| compound | space group | case | theory | volume per atom [Å³ per atom] |
|---|---|---|---|---|
| CaMg5Se6 | C2/m | +1.6% biaxial strain in the (100) plane | WC | 21.9 |